Calculated properties

Compound  Space group  Functional  Result
BaF5Sc  C2/c  r2SCAN  quadrupole coupling size (Sc) 20.8 MHz; highest NQR line (Sc) 4.06 MHz
BaNi2S3  Cmcm  r2SCAN  quadrupole coupling size (Ni) 16.5 MHz; highest NQR line (Ni) 8.29 MHz
Cs2MnS2  Ibam  r²SCAN+rVV10  quadrupole coupling size (Mn) 17.6 MHz; highest NQR line (Mn) 5.27 MHz; field gradient Vzz (S) -2.38 ×10²¹ V/m²; field gradient's asymmetry (S) 0.02; quadrupole coupling size (S) 4.00 MHz; highest NQR line (S) 2.00 MHz
BaSrTe3Zn  Pnma  r²SCAN+rVV10  quadrupole coupling size (Sr) 11.6 MHz; highest NQR line (Sr) 1.77 MHz; field gradient Vzz (Zn) -1.43 ×10²¹ V/m²; field gradient's asymmetry (Zn) 0.49; quadrupole coupling size (Zn) 4.23 MHz; highest NQR line (Zn) 1.22 MHz